First-principles data

Crystal & Space group & System & Functional & Remark & Result & experiment \\
\hline
zeta-diniobium pentoxide & - & Ge_Nb defect & G0W0@r²SCAN + r²SCAN relaxation energies & the host's gap is unsure; the carriers probably lie mostly on the host's atoms; not converged with the cell's size; not checked against measurements & (0/1-) CTL above the VBM 0.74 eV & - \\
substitutional defect Nb_Zr in an unsupported 1T-ZrS₂ sheet one monolayer thick & - & - & r²SCAN+rVV10+SOC & such values missed their lab check & (1+/0) CTL above the VBM 0.92 eV; (1+/0) CTL below the CBM 0.57 eV; vacuum-aligned ε(+1/0) -5.84 eV; (0/1-) CTL above the VBM 1.41 eV; (0/1-) CTL below the CBM 0.09 eV; vacuum-aligned ε(0/-1) -5.35 eV & - \\
zinc-blende gallium monoarsenide & F4̄3m, cubic & Cr_Ga defect, total magnetization (μB): 3 for q = 0, 4 for q = -1 & DD-r²SCAN & - & (0/1-) CTL above the VBM 0.75 eV; (0/1-) CTL below the CBM 0.60 eV & GaAs (F-43m): defect level below the conduction band 0.75 eV (for Cr, deep acceptor, Ga site); GaAs (zincblende, F-43m): defect level above the valence band 0.79 eV (for Cr, acceptor) \\
substitutional defect Pb_Sn in an unsupported 1T-SnS₂ sheet one monolayer thick & - & - & r²SCAN+rVV10 & such values missed their lab check & (2+/0) CTL above the VBM -0.33 eV; (2+/0) CTL below the CBM 2.28 eV; vacuum-aligned ε(+2/0) -7.44 eV & - \\
hexagonal lanthanum sesquioxide & P3̄m1, trigonal & Nᵢ defect & DD-RSH-CAM & a lower state may be missing; r2SCAN misplaces the host's 4f levels; the host's gap may be too wide; this method missed its lab check & (3+/2+) CTL above the VBM 1.84 eV; (3+/2+) CTL below the CBM 4.45 eV; (2+/1+) CTL above the VBM 2.22 eV; (2+/1+) CTL below the CBM 4.06 eV & - \\
α-Al2O3 & R-3c & interstitial Au & r²SCAN with HSE06 band edges & a lower state may be missing; spin-orbit coupling matters here, and is left out; less sure for a partly filled d or f shell; an unsure finite-size correction; the carriers may be the host's own; a charge may not be stable; the host's gap may be too narrow; the guest may have taken a host atom's site & (5+/4+) CTL above the VBM 0.63 eV; (5+/4+) CTL below the CBM 7.48 eV & - \\
ordered Sc₀.₁₂₅Al₀.₈₇₅N & Cm, monoclinic & La_Al defect, ordered compound, not a random alloy, Wyckoff site 2a, 4 × N at d_avg = 1.91 Å & DD-RSH-CAM & less sure for a partly filled d or f shell & (1+/0) CTL above the VBM 1.11 eV; (1+/0) CTL below the CBM 4.90 eV; (0/1-) CTL above the VBM 5.84 eV; (0/1-) CTL below the CBM 0.17 eV & - \\
indium gallium zinc oxide & P2/m, monoclinic & W_Ga defect, cation-ordered phase, lowest-total-energy configuration at each defect charge & r2SCAN meta-GGA & not checked against measurements & (3+/2+) CTL above the VBM 1.40 eV; pressure coefficient of the energy separation from the VBM up to the (+3/+2) level -33 meV/GPa; d(E_C − E_T)/dp, +3/+2 level 53 meV/GPa & - \\
zirconium(IV) silicate & I4₁/amd, tetragonal & As_O defect & r²SCAN with HSE06 band edges & the host's gap may be too narrow; this method missed its lab check & (1+/0) CTL above the VBM 3.24 eV; (1+/0) CTL below the CBM 3.21 eV; (0/1-) CTL above the VBM 4.12 eV; (0/1-) CTL below the CBM 2.33 eV & - \\
disilicon dinitride oxide & Cmc2₁, orthorhombic & S_O defect & r²SCAN with HSE06 band edges & the host's gap may be too narrow; the carriers probably lie mostly on the host's atoms & (0/2-) CTL above the VBM 5.98 eV; (0/2-) CTL below the CBM 0.64 eV & - \\
Sb on W's site in free-standing monolayer 2H-WSe2 & - & - & r²SCAN+rVV10 & such values missed their lab check & (1-/2-) CTL above the VBM 2.10 eV; (1-/2-) CTL below the CBM -0.40 eV; vacuum-aligned ε(-1/-2) -3.24 eV & - \\
HfZrO4 & Pc & N on O's site next to a vacancy of O, an ordered alloy, in its lowest form at each charge & DD-r²SCAN & its two charges lie on unlike sites or axes; not checked against measurements & (0/1-) CTL above the VBM 4.53 eV; pressure coefficient of the energy separation from the VBM up to the (0/-1) level 2 meV/GPa; d(E_C − E_T)/dp, 0/-1 level 12 meV/GPa & - \\
Cu dissolved interstitially in amorphous silicon nitride SiN:H with 20% H & - & ensemble mean over amorphous models, lowest-energy site in each & HSE06 on r²SCAN geometries & not checked against measurements; the glass is a bond-switching model; the guest binds to a flaw of the glass in some cells & (2+/1+) CTL above the VBM 0.38 eV; (1+/1-) CTL above the VBM 2.92 eV & - \\
GaAl7N8 & Cm & Ta on Ga's site, an ordered alloy & HSE06 hybrid DFT & spin-orbit coupling matters here, and is left out; less sure for a partly filled d or f shell; the host's gap may be too narrow & (2+/1+) CTL above the VBM 3.29 eV; (2+/1+) CTL below the CBM 1.94 eV; (1+/0) CTL above the VBM 3.99 eV; (1+/0) CTL below the CBM 1.24 eV; (0/1-) CTL above the VBM 5.10 eV; (0/1-) CTL below the CBM 0.13 eV & - \\
free-standing 2H-MoTe₂ monolayer with N replacing one Te atom and a neighbouring Te atom missing from the same plane & - & - & HSE06 hybrid DFT & such values missed their lab check & (1+/0) CTL above the VBM -0.04 eV; (1+/0) CTL below the CBM 1.61 eV; vacuum-aligned ε(+1/0) -5.26 eV; (0/1-) CTL above the VBM 0.69 eV; (0/1-) CTL below the CBM 0.88 eV; vacuum-aligned ε(0/-1) -4.52 eV & - \\
in-layer B interstitial defect in free-standing ML 2H-WS₂ & - & - & dielectric-dependent range-separated hybrid r²SCAN & the same atoms are lower as another defect; such values missed their lab check & (1+/0) CTL above the VBM 1.52 eV; (1+/0) CTL below the CBM 1.40 eV; vacuum-aligned ε(+1/0) -4.91 eV; (0/1-) CTL above the VBM 2.06 eV; (0/1-) CTL below the CBM 0.87 eV; vacuum-aligned ε(0/-1) -4.37 eV & - \\
baddeleyite-type hafnium(IV) oxide & - & (V_O–Sn_Hf) defect complex, O site in a shell of 3 Hf, mean radius 2.08 Å, charge states +1 and 0 with net moments of 1 μB and 0 μB respectively & r2SCAN meta-GGA & one charge is never the lowest (negative U); this method missed its lab check & (1+/0) CTL above the VBM 2.00 eV; (1+/0) CTL below the CBM 2.58 eV & - \\
N on O's site in amorphous Ga-Zn oxide (Ga:Zn = 2:1) & - & at an O site originally bonded to Ga at 1.82 Å, Ga at 1.84 Å, Zn at 1.95 Å & r2SCAN meta-GGA & a learned potential made the glass; not checked against measurements, and a related check on crystals missed; one site in one model & (1+/1-) CTL above the VBM 1.00 eV & - \\
Pd adatom on a freestanding 2H-MoSe₂ monolayer & - & - & dielectric-dependent range-separated hybrid r²SCAN & the defect holds the carrier little better than the perfect sheet does; such values missed their lab check & (0/1-) CTL above the VBM 2.47 eV; (0/1-) CTL below the CBM -0.03 eV; vacuum-aligned ε(0/-1) -3.52 eV & - \\
CuAu-I Ga₀.₅Al₀.₅As & - & Mo_Al defect, atomically ordered alloy & G0W0@r²SCAN + r²SCAN relaxation energies & less sure for a partly filled d or f shell; not converged with the cell's size; not checked against measurements & (0/1-) CTL above the VBM 1.68 eV & - \\
diamond cubic elemental silicon & - & (Liᵢ–V_Si) defect complex, total magnetization (μB): 2 for q = -1, 1 for q = -2 & HISS & the spin is unsure; this method missed its lab check & (1-/2-) CTL above the VBM 1.24 eV; (1-/2-) CTL below the CBM 0.18 eV & - \\
polar orthorhombic zirconium(IV) oxide & - & Nb_Zr defect & DD-RSH-CAM & less sure for a partly filled d or f shell; this method missed its lab check & (1+/0) CTL above the VBM 4.40 eV; (1+/0) CTL below the CBM 2.07 eV; (0/1-) CTL above the VBM 4.89 eV; (0/1-) CTL below the CBM 1.57 eV & - \\
carbon & Fd3̄m, cubic & Hᵢ defect & G0W0@r²SCAN + r²SCAN relaxation energies & the host's gap may be too narrow; not converged with the cell's size; not checked against measurements & (1+/0) CTL above the VBM 1.83 eV; (0/1-) CTL above the VBM 4.29 eV & - \\
4H-carborundum & - & Ta_C defect, site 2a, first coordination shell 4 × Si, average site–Si distance 1.89 Å & HSE06 hybrid DFT & spin-orbit coupling matters here, and is left out; less sure for a partly filled d or f shell; the host's gap may be too narrow & (0/1-) CTL above the VBM 2.77 eV; (0/1-) CTL below the CBM 0.37 eV & - \\